Computed values

When tetragonal CoCuAl [P4/nmm, No. 129] is calculated with PBEsol, the lowest zone-center optical phonon frequency (negative if imaginary) is 135.5 cm⁻¹.

When tetragonal BiSeO [I4/mmm, No. 139] is calculated with SCAN, the harmonic mean of the directional hole effective masses is 0.609 m_e.